Simulation summary

MgGeN2 (magnesium germanium nitride) (P3m1), (11-20) slab, 9.6 Å thin film; HSE06@PBE; E_vac − E_VBM: 5.73 eV
PbSnO2 (P4mm), two-dimensional crystal, number of layers: 1; PBE0@PBE (remark: doubtful); E_vac − E_VBM: 6.67 eV
AsSbSTe2 (R3m), sheet, 3 layers; DFT-LDA (remark: doubtful); E_vac − E_VBM: 4.92 eV
(001) orthorhombic SrCuO2 surface, 4.0 Å thin film; DFT-LDA; E_vac − E_VBM: 4.35 eV
ordered GaSe0.5S0.5 (P3m1), two-dimensional crystal, 3L; optB88-vdW (remark: doubtful); E_vac − E_VBM: 5.39 eV
beta-cristobalite SiO2 (I-42d), (110) surface, 10.7 Å film; PBE+D4; E_vac − E_VBM: 8.38 eV; vs experiment: SiO2 (amorphous): ionisation energy = 9.4 eV
(001) Mg2ZnO3 surface (Immm), 9.0 Å thin film; DFT (PBEsol); E_vac − E_VBM: 4.36 eV
2H-tin disulfide, two-dimensional crystal, 4L; PBE0@PBE; E_vac − E_VBM: 7.60 eV; vs experiment: SnS2 (P-3m1): ionisation energy = 6.44 eV (single crystal, 300 K, slight surface contamination, possible band bending, XPS)
(10-10) PbCdSSe surface (P6_3mc), 10.7 Å thin film; DFT (r2SCAN); E_vac − E_VBM: 5.53 eV
Pb2OFCl (Cmme), (110) surface, 8.0 Å film; DFT (PBEsol); E_vac − E_VBM: 5.58 eV
(11-20) Pb3Sn2S2Se3 surface (R-3m), 8.6 Å thin film; DFT (PBE); E_vac − E_VBM: 4.57 eV
In3P2Sb (P3m1), (11-20) surface, 6.5 Å film; DFT (PBEsol); E_vac − E_VBM: 5.01 eV